Computed values

Compound & System & Method & Remark & Result \\
\hline
fluorine-on-oxygen substitutional defect in InGaZnO$_{4}$ (amorphous, low density, 5.24 g/cm³) & O site, d(Ga–O) = 1.81, 1.86 Å and d(Zn–O) = 2.00 Å in the defect-free cell & r²SCAN & a learned potential made the glass; not checked against measurements; one site in one model & energy change on filling the oxygen vacancy from ½F$_{2}$ (charge 0 before and +1 after, Fermi level at the conduction band edge, negative if favourable) -4.70 eV; energy change on filling the oxygen vacancy from ½F$_{2}$ (charge +2 before and +1 after, Fermi level at the conduction band edge, negative if favourable) -5.49 eV \\
F-for-O substitution in amorphous In-Zn oxide with 2 In to every 1 Zn & O site, d(O–In) = 2.05, 2.10, 2.20, 2.34 Å in the pristine structure & HSE06 (relaxed in HSE06) & a learned potential made the glass; not checked against measurements; one site in one model & energy change on filling the oxygen vacancy from ½F$_{2}$ (charge 0 before and +1 after, Fermi level at the conduction band edge, negative if favourable) -5.00 eV; energy change on filling the oxygen vacancy from ½F$_{2}$ (charge +2 before and +1 after, Fermi level at the conduction band edge, negative if favourable) -3.45 eV \\
substitutional Cl at the O site in a-InGaZnO with In:Ga:Zn = 2:3:1 & on a fourfold-coordinated O site with Ga (1.94, 2.06 Å) and In (2.23, 2.37 Å) neighbors in the defect-free host & HSE06 & a learned potential made the glass; not checked against measurements; one site in one model & energy change on filling the oxygen vacancy from ½Cl$_{2}$ (charge 0 before and +1 after, Fermi level at the conduction band edge, negative if favourable) -1.82 eV; energy change on filling the oxygen vacancy from ½Cl$_{2}$ (charge +2 before and +1 after, Fermi level at the conduction band edge, negative if favourable) -1.77 eV \\
substitutional F at the O site in a-InGaZnO with In:Ga:Zn = 1:3:2 & averaged across sites & HSE06 & a learned potential made the glass; not checked against measurements & energy change on filling the oxygen vacancy from ½F$_{2}$ (charge 0 before and +1 after, Fermi level at the conduction band edge, negative if favourable) -3.86 eV; energy change on filling the oxygen vacancy from ½F$_{2}$ (charge +2 before and +1 after, Fermi level at the conduction band edge, negative if favourable) -4.58 eV \\
substitutional F at the O site in a-InGaZnO with In:Ga:Zn = 1:1:2 & where the removed O had bonds to In (2.04 and 2.17 Å) and Zn (2.07 and 2.10 Å) & r²SCAN & a learned potential made the glass; not checked against measurements; one site in one model & energy change on filling the oxygen vacancy from ½F$_{2}$ (charge 0 before and +1 after, Fermi level at the conduction band edge, negative if favourable) -3.87 eV; energy change on filling the oxygen vacancy from ½F$_{2}$ (charge +2 before and +1 after, Fermi level at the conduction band edge, negative if favourable) -4.64 eV \\
N-for-O substitution in amorphous In-Ga oxide with 2 In to every 1 Ga & O site, d(O–In) = 2.08, 2.14, 2.15, 2.40 Å in the pristine structure & HISS & a learned potential made the glass; not checked against measurements, and a related check on crystals missed; one site in one model & energy change on filling the oxygen vacancy from ½N$_{2}$ (charge 0 before and -1 after, Fermi level at the conduction band edge, negative if favourable) 0.13 eV; energy change on filling the oxygen vacancy from ½N$_{2}$ (charge +2 before and -1 after, Fermi level at the conduction band edge, negative if favourable) -0.16 eV \\
substitutional F at the O site in a-InGaZnO with In:Ga:Zn = 3:2:1 & at an O site originally bonded to Ga at 1.88 Å, Zn at 2.15 Å, In at 2.17 Å, Ga at 2.25 Å & HSE06 & a learned potential made the glass; not checked against measurements; one site in one model & energy change on filling the oxygen vacancy from ½F$_{2}$ (charge 0 before and +1 after, Fermi level at the conduction band edge, negative if favourable) -3.96 eV; energy change on filling the oxygen vacancy from ½F$_{2}$ (charge +2 before and +1 after, Fermi level at the conduction band edge, negative if favourable) -4.39 eV \\
N on O's site in amorphous In-Zn oxide (In:Zn = 1:3) & at an O site originally bonded to Zn at 1.96 Å, Zn at 1.96 Å, Zn at 2.00 Å, Zn at 2.05 Å & HSE06 & a learned potential made the glass; not checked against measurements, and a related check on crystals missed; one site in one model & energy change on filling the oxygen vacancy from ½N$_{2}$ (charge 0 before and -1 after, Fermi level at the conduction band edge, negative if favourable) 0.02 eV; energy change on filling the oxygen vacancy from ½N$_{2}$ (charge +2 before and -1 after, Fermi level at the conduction band edge, negative if favourable) 0.01 eV \\
substitutional Cl at the O site in a-InGaZnO with In:Ga:Zn = 1:4:1 & fourfold oxygen site, bonds of 1.96 and 1.98 Å to Zn, 2.02 Å to Ga and 2.17 Å to In before defect formation & HSE06 (relaxed in HSE06) & a learned potential made the glass; not checked against measurements; one site in one model & energy change on filling the oxygen vacancy from ½Cl$_{2}$ (charge 0 before and +1 after, Fermi level at the conduction band edge, negative if favourable) -1.32 eV; energy change on filling the oxygen vacancy from ½Cl$_{2}$ (charge +2 before and +1 after, Fermi level at the conduction band edge, negative if favourable) -1.73 eV \\
substitutional F at the O site in a-InGaZnO with In:Ga:Zn = 2:1:1 & on a fourfold-coordinated O site with Zn (1.99, 2.02 Å) and In (2.15, 2.17 Å) neighbors in the defect-free host & HISS & a learned potential made the glass; not checked against measurements; one site in one model & energy change on filling the oxygen vacancy from ½F$_{2}$ (charge 0 before and +1 after, Fermi level at the conduction band edge, negative if favourable) -4.75 eV; energy change on filling the oxygen vacancy from ½F$_{2}$ (charge +2 before and +1 after, Fermi level at the conduction band edge, negative if favourable) -6.06 eV \\
N on O's site in amorphous In-Ga-Zn oxide (In:Ga:Zn = 3:1:1) & at an O site originally bonded to In at 2.10 Å, In at 2.18 Å, In at 2.23 Å, In at 2.40 Å & DD-PBE0 & a learned potential made the glass; not checked against measurements, and a related check on crystals missed; one site in one model & energy change on filling the oxygen vacancy from ½N$_{2}$ (charge 0 before and -1 after, Fermi level at the conduction band edge, negative if favourable) -0.23 eV; energy change on filling the oxygen vacancy from ½N$_{2}$ (charge +2 before and -1 after, Fermi level at the conduction band edge, negative if favourable) -0.44 eV \\
N_O defect in amorphous Ga$_{2}$O$_{3}$ & 3-fold O site, pre-defect bonds to Ga of 1.82/1.91/1.95 Å & HSE06 & a learned potential made the glass; not checked against measurements, and a related check on crystals missed; one site in one model & energy change on filling the oxygen vacancy from ½N$_{2}$ (charge 0 before and -1 after, Fermi level at the conduction band edge, negative if favourable) -0.19 eV; energy change on filling the oxygen vacancy from ½N$_{2}$ (charge +2 before and -1 after, Fermi level at the conduction band edge, negative if favourable) -1.16 eV \\